Task: estimate the HSE06+D3 result for a nanosheet of ZnPS3 (space group P-1, #2) (2 layers) (remark: doubtful).
Answer: reciprocal of the direction-averaged inverse hole effective mass 1.168 mₑ

Q: What does DFT (r2SCAN) give for KTlHgSnTe4 (space group I222, #23)?
A: The reciprocal of the direction-averaged inverse hole effective mass is 0.750 mₑ, the modulus of rigidity (Hill average) is 11.63 GPa, the Hill Young's modulus EH is 29.37 GPa, the ΔE_mix vs. I-42m Tl2HgSnTe4 and I-42m K2HgSnTe4 is -4.298 meV/atom, the Poisson's ratio (Hill) is 0.262 and the longitudinal sound speed in the polycrystalline material is 2.361 km s⁻¹.

Task: estimate the DFT (r2SCAN) result for SrSiO3 (space group Pna21) (remark: doubtful).
Answer: reciprocal of the direction-averaged inverse hole effective mass 6.009 mₑ

Q: What does r²SCAN+D3(BJ) give for HfSHBr (space group R3m, #160)?
A: The reciprocal of the direction-averaged inverse hole effective mass is 0.945 mₑ.

Task: estimate the r²SCAN-L result for LiCdI3 (space group C2/m, #12) (remark: doubtful).
Answer: reciprocal of the direction-averaged inverse hole effective mass 0.920 mₑ

Task: estimate the r²SCAN+D3(BJ) result for ZrHf2Se3S3 (space group Cm, #8).
Answer: reciprocal of the direction-averaged inverse hole effective mass 0.660 mₑ, modulus of rigidity (Hill average) 24.91 GPa, Hill Young's modulus EH 60.68 GPa, ΔE_mix vs. P-31m ZrHf2Se6 and P-31m ZrHf2S6 2.169 meV/atom and Poisson's ratio (Hill) 0.218

Task: estimate the DFT-PBEsol result for LiNbSO (space group C2/m, #12) (remark: doubtful: the cells may differ in a second way, such as a distortion that only some of them made, so their differences needn't come from the stated change).
Answer: reciprocal of the direction-averaged inverse hole effective mass 0.621 mₑ

Q: What does SCAN give for HHgOF (space group Pmn21) (remark: doubtful)?
A: The reciprocal of the direction-averaged inverse hole effective mass is 1.423 mₑ.